Simulation summary

crystal & case & theory & remark & quadrupole coupling C_Q of ²H [MHz] & field-gradient asymmetry η \\
\hline
InGaZnO4 (amorphous, low density, 5.24 g/cm³) & H atom (neighbours Ga at 1.65 Å (which has 4 O), In at 1.96 Å (5 O); nearest O at 2.48 and 2.50 Å) at interstitial H (charge -1; as H on metal; nearest metals Ga at 1.6 Å, In at 2.0 Å, Ga at 2.9 Å, Ga at 3.1 Å and Ga at 3.1 Å) & HSE06 on r²SCAN geometries & such values missed their lab check, which had only other elements; a learned potential made the glass; usually not the lowest form at this charge & 0.082 & 0.12 \\